VTi3O8 (C2/m), +3.6% shear, axes [010] and [100] by DFT-PBE -> largest atomic spin magnetic moment 0.873 Bohr magnetons, E(ε) − E(0) 4.499 meV per atom, shearing stress (τ) 3.910 GPa
MoAlN2 (P-3m1) by revPBE -> formation energy from the elements -0.71 eV per atom
Ni5Pt4Fe3 (Pmmm), +2.4% strain along the [001] axis, no transverse cell relaxation by DFT (LDA) -> D(E) averaged from about 0.4 eV below to about 0.4 eV above E_F 1.010 states/eV per atom, near-E_F spin polarization -48.71 %, largest atomic spin magnetic moment 2.970 Bohr magnetons
ZnCdSSe (P3m1), biaxially strained by -2% in the (0001) plane by DFT-PBEsol -> m_e* 0.08 m_e
defect chalcopyrite CdGa2S4 (I-4) by PW91 -> calculated electronic band gap 2.15 eV; vs measured: band gap = 3.44 eV (single crystal, photoelectric measurements)
L12 Ru3Nb (Pm-3m), -2.4% (001) biaxial strain, out-of-plane dimension fixed by CHGNet 0.3.0 (machine-learned potential) (remark: without LO-TO splitting) -> ω_max(Γ) 143 cm⁻¹
Ga2TeSe (P-6m2) by r²SCAN+D3(BJ) (remark: doubtful: it includes the strain energy of another functional's geometry) -> formation energy from the elements -0.52 eV per atom
Cs5ClBr4 (I4/m), +1.5% shear, axes [100] and [001] by BLYP -> E(ε) − E(0) 0.154 meV per atom, shearing stress (τ) 0.064 GPa
Zr3HfO8 (Pmm2), ε_[010] = -1.6%, uniaxial by RPBE -> m_e* 0.84 m_e
half-Heusler BiCoHf (F-43m) by DFT (LDA) (remark: without LO-TO splitting) -> ω_max(Γ) 227 cm⁻¹
GeSi3O8 (P3) by DFT-r2SCAN (remark: doubtful: it includes the strain energy of another functional's geometry) -> formation energy from the elements -2.69 eV per atom
CdSnSeTe (Pm), at the lattice parameters of SnGeSeTe by rVV10 -> mean distance to the closest neighbouring atom 2.871 Å, mean bond length between the Cd site and its 3 nearest neighbours 2.870 Å
NbP (P-6m2), -2.25% (10-10) biaxial strain, out-of-plane dimension fixed by DFT-PBEsol -> D(E) averaged from about 0.2 eV below to about 0.2 eV above E_F 0.296 states/eV per atom, average Fermi velocity 3.351 10⁵ m/s, E(ε) − E(0) 27.29 meV per atom, ⟨σ_∥⟩ (tension positive) -12.51 GPa
Ga2Ti2LaSb (P4mm), at 2 GPa by DFT (LDA) -> calculated electronic band gap 0.00 eV
GaBNP (P3m1) by SCAN -> D(E) averaged from about 0.2 eV below to about 0.2 eV above E_F 0.153 states/eV per atom, average Fermi velocity 12.04 10⁵ m/s
NbKS3 (R3m) by DFT (LDA) -> mean atomic volume 22.2 A^3/atom